Ba₂Ca₂Zn₃As₃F₅ (space group P4/nmm) was studied in HSE06, where its calculated band gap equals 1.38 eV.

Sm₆Bi₂O₇ (space group P4̄m2) was studied in r2SCAN, where its variation of reflectance R with polarisation at 633 nm equals 25 points and its red-green coordinate a* minus yellow-blue coordinate b* equals 37.

silicon ditelluride (space group P3̄m1) was studied in vdW-DF-cx, where its V/N equals 26.8 Å³/atom.

CdAu2SnO4 (space group P2/m) was studied in r2SCAN+rVV10, where its ΔEf equals -1.04 eV atom⁻¹.